Rh2CaGe2 (I4/mmm) was studied in r2SCAN, where its volume equals 17.9 A^3/atom.
Si7C (Pmm2) ([100] axis strained uniaxially by -1.6%) was studied in LAK, where its volume equals 17.3 A^3/atom.